When Cd3O2S (Cc) is calculated with DFT-r2SCAN, the electron occupation of the 4d subshell per cadmium atom is 9.9, the band center ε_4d − E_VBM of occupied Cd states is -7.00 eV, the electron occupation of the 2p subshell per oxygen atom is 5.3, the band center ε_2p − E_VBM of occupied O states is -2.14 eV, the electron occupation of the 3p subshell per sulfur atom is 5.2 and the band center ε_3p − E_VBM of occupied S states is -1.74 eV. When V₂Fe₄GeSi (P4/mmm) is calculated with DFT-r2SCAN, the electron occupation of the 4p subshell per germanium atom is 3.3, the centre of gravity of the occupied Ge 4p states with respect to the Fermi energy is -4.92 eV, the electron occupation of the 3p subshell per silicon atom is 3.2 and the centre of gravity of the occupied Si 3p states with respect to the Fermi energy is -4.85 eV. When La3Y2Mg (P4/mmm) is calculated with DFT-r2SCAN, the electron occupation of the 5d subshell per lanthanum atom is 2.5, the centre of gravity of the occupied La 5d states with respect to the Fermi energy is -1.03 eV, the electron occupation of the 4f subshell per lanthanum atom is 0.1, the centre of gravity of the occupied La 4f states with respect to the Fermi energy is -0.62 eV, the electron occupation of the 4d subshell per yttrium atom is 1.8 and the centre of gravity of the occupied Y 4d states with respect to the Fermi energy is -0.84 eV. We ran r2SCAN+U on NaCrV₂O₇ (C2) and found that its electron occupation of the 3d subshell per chromium atom is 4.0, its band center ε_3d − E_VBM of occupied Cr states is -2.25 eV, its electron occupation of the 3d subshell per vanadium atom is 2.9, its band center ε_3d − E_VBM of occupied V states is -4.05 eV, its electron occupation of the 2p subshell per oxygen atom is 4.8 and its band center ε_2p − E_VBM of occupied O states is -3.10 eV. When YMn2O5 (Pbam) is calculated with r2SCAN+U, the electron occupation of the 4d subshell per yttrium atom is 1.1, the band center ε_4d − E_VBM of occupied Y states is -3.60 eV, the electron occupation of the 3d subshell per manganese atom is 4.8, the band center ε_3d − E_VBM of occupied Mn states is -3.83 eV, the electron occupation of the 2p subshell per oxygen atom is 5.0 and the band center ε_2p − E_VBM of occupied O states is -3.18 eV. When C₁₁H₁₀O₄ (P1̄) is calculated with r2SCAN+rVV10, the electron occupation of the 2p subshell per carbon atom is 2.7, the band center ε_2p − E_VBM of occupied C states is -5.04 eV, the electron occupation of the 1s subshell per hydrogen atom is 0.7, the band center ε_1s − E_VBM of occupied H states is -5.63 eV, the electron occupation of the 2p subshell per oxygen atom is 4.5 and the band center ε_2p − E_VBM of occupied O states is -4.37 eV. We ran r2SCAN+rVV10 on KZn(O2)Cl3 (P21/c) and found that its electron occupation of the 2p subshell per oxygen atom is 3.7 and its band center ε_2p − E_VBM of occupied O states is -4.74 eV. When NiPt2Zn3 (P4/mmm) is calculated with DFT-r2SCAN, the electron occupation of the 3d subshell per nickel atom is 9.1, the centre of gravity of the occupied Ni 3d states with respect to the Fermi energy is -1.70 eV, the electron occupation of the 5d subshell per platinum atom is 9.3, the centre of gravity of the occupied Pt 5d states with respect to the Fermi energy is -3.49 eV, the electron occupation of the 3d subshell per zinc atom is 10 and the centre of gravity of the occupied Zn 3d states with respect to the Fermi energy is -7.44 eV. When C₁₈H₁₃BrN₂O (P1̄) is calculated with r2SCAN+rVV10, the electron occupation of the 2p subshell per nitrogen atom is 3.8, the band center ε_2p − E_VBM of occupied N states is -5.48 eV, the electron occupation of the 4p subshell per bromine atom is 5.0 and the band center ε_4p − E_VBM of occupied Br states is -3.05 eV. When BaIrSnGe (P4/nmm) is calculated with DFT-r2SCAN, the electron occupation of the 5p subshell per barium atom is 6.0, the centre of gravity of the occupied Ba 5p states with respect to the Fermi energy is -13.97 eV, the electron occupation of the 5d subshell per iridium atom is 8.1, the centre of gravity of the occupied Ir 5d states with respect to the Fermi energy is -3.01 eV, the electron occupation of the 5s subshell per tin atom is 1.5 and the centre of gravity of the occupied Sn 5s states with respect to the Fermi energy is -7.01 eV. We ran DFT-r2SCAN on Hf₄CN₃ (R3̄m) and found that its electron occupation of the 5d subshell per hafnium atom is 2.5, its centre of gravity of the occupied Hf 5d states with respect to the Fermi energy is -4.64 eV, its electron occupation of the 2p subshell per carbon atom is 3.4, its centre of gravity of the occupied C 2p states with respect to the Fermi energy is -3.94 eV, its electron occupation of the 2p subshell per nitrogen atom is 4.1 and its centre of gravity of the occupied N 2p states with respect to the Fermi energy is -5.72 eV. We ran DFT-r2SCAN on Sr₁₀(AsO₄)₆S (P3̄) and found that its electron occupation of the 3p subshell per sulfur atom is 5.4 and its band center ε_3p − E_VBM of occupied S states is -0.19 eV. We ran DFT-r2SCAN on B32 NaIn and found that its electron occupation of the 5s subshell per indium atom is 1.2, its centre of gravity of the occupied In 5s states with respect to the Fermi energy is -5.86 eV, its electron occupation of the 5p subshell per indium atom is 2.4 and its centre of gravity of the occupied In 5p states with respect to the Fermi energy is -2.53 eV. We ran DFT-r2SCAN on Ni2Al2Si (P-3m1) and found that its electron occupation of the 3d subshell per nickel atom is 8.9, its centre of gravity of the occupied Ni 3d states with respect to the Fermi energy is -3.06 eV, its electron occupation of the 3p subshell per aluminum atom is 2.3, its centre of gravity of the occupied Al 3p states with respect to the Fermi energy is -4.56 eV, its electron occupation of the 3p subshell per silicon atom is 2.9 and its centre of gravity of the occupied Si 3p states with respect to the Fermi energy is -5.04 eV. We ran DFT-r2SCAN on beryllium sulphide (P4₂/mnm) and found that its electron occupation of the 3p subshell per sulfur atom is 4.5 and its band center ε_3p − E_VBM of occupied S states is -2.71 eV. We ran DFT-r2SCAN on UPuFeIr (F4̄3m) and found that its electron occupation of the 6d subshell per uranium atom is 3.0, its centre of gravity of the occupied U 6d states with respect to the Fermi energy is -2.90 eV, its electron occupation of the 5f subshell per uranium atom is 2.9, its centre of gravity of the occupied U 5f states with respect to the Fermi energy is -1.35 eV, its electron occupation of the 6d subshell per plutonium atom is 2.8 and its centre of gravity of the occupied Pu 6d states with respect to the Fermi energy is -2.66 eV.